compound  symmetry  case  theory  remark  result
LiBiGe2O6  P4/mmm  at 6 GPa  r²SCAN  -  lowest optical phonon at the zone centre (negative if imaginary) -218.0 cm⁻¹
InSb3SeTe5  Pm  -  PBE+D3(BJ)  -  volume 30.0 Å³/atom
BaCa₂Mn₂O₇  Cmcm, no. 63  -  PBE+U  -  net moment 0.00 μB/atom
Al4SbAs3  Amm2  -  r²SCAN  doubtful  mean electron mass 0.21 m_e